First-principles data

ωB97M-V//r²SCAN+rVV10 predicts that the reaction Ru(tmm)(CO)3 → Ru(tmm)(CO)2* + CO (Ru(tmm)(CO)3 = tricarbonyl(trimethylenemethane)ruthenium) at a full inhibitor layer of butyl(dimethylamino)dimethylsilane (bound by SiMe2(nBu)(NMe2) + H* → SiC6H15* + C2H7N; 2.1 per nm²), less one molecule per cell, on amorphous SiO2 with 4.1 OH per 100 Å² of surface (simulation cell cross-section 1.45 nm²) (remark: not checked against measurements; one patch of a glass that a learned potential made; the slab has a lower form) has a ΔE_TS (vs. separated reactants) of 1.06 eV, an activation energy from the adsorbed state of 1.80 eV, a TS energy on the inhibited surface relative to that on the uninhibited surface, each at its best site of 0.22 eV, a ΔE_rxn (separated reactants → adsorbed products) of 0.56 eV and an overall energy change of reaction from isolated reactants to isolated products of 0.75 eV.
rev-vdW-DF2//r²SCAN+rVV10 predicts that the reaction [C4H9S]* + Ru(C6H6)(chd) → [C4H9S]Ru(C6H6)* + chd (Ru(C6H6)(chd) = (benzene)(1,3-cyclohexadiene)ruthenium) at a full inhibitor layer of butanethiol (bound by BuSH → C4H9S* + ½ H2; 5.6 per nm²), less one molecule per cell, on pristine (100) surface of TiN (simulation cell cross-section 1.78 nm²) (remark: not checked against measurements; a higher saddle may lie on the way; from a constrained structure, not a true saddle; the reference layer relaxed to a lower form) has a ΔE_TS (vs. separated reactants) of 3.83 eV and an activation energy from the adsorbed state of 4.38 eV.
HSE06-D3(BJ)//r²SCAN+rVV10 predicts that the reaction [C4H7O2]* + Ru(EtCp)2 → EtCp* + [C4H7O2]Ru(EtCp) (Ru(EtCp)2 = bis(ethylcyclopentadienyl)ruthenium) at a full inhibitor layer of butanoic acid (bound by nPrCOOH + NH2* → C4H7O2* + NH3; 4.3 per nm²), less one molecule per cell, on amorphous Si3N4 with surface densities of 4.3 NH2 and 4.3 NH per nm² (simulation cell cross-section 1.16 nm²) (remark: not checked against measurements; from a constrained structure, not a true saddle; its edge-sharing tetrahedra may be unusually reactive; one patch of a glass that a learned potential made; the slab has a lower form) has a ΔE_TS (vs. separated reactants) of 4.88 eV and an activation energy from the adsorbed state of 5.66 eV.
r²SCAN+rVV10 gives the reaction Ru(tmm)(CO)3 → Ru(tmm)(CO)2* + CO (Ru(tmm)(CO)3 = tricarbonyl(trimethylenemethane)ruthenium) at a full inhibitor layer of acetic acid (bound by AcOH + OH* → C2H3O2* + H2O; 4.1 per nm²), less one molecule per cell, on amorphous TiO2 with 4.1 OH per nm² (1.46 nm² cell) (remark: not checked against measurements; from a constrained structure, not a true saddle; one patch of a glass that a learned potential made) a ΔE_TS (vs. separated reactants) of 0.95 eV, an activation energy from the adsorbed state of 1.74 eV and a TS energy on the inhibited surface relative to that on the uninhibited surface, each at its best site of -0.03 eV.